CuHgSI (Pna2_1, no. 33) was studied in HSE, where its n-MOSFET drain-induced barrier lowering equals 83 mV/V, its electron mobility μ_e in the channel direction equals 82.7 cm² V⁻¹ s⁻¹, its 1/τ_POP of channel electrons equals 100.8 per ps and its subthreshold swing (SS) of the n-channel transistor equals 75 mV per decade.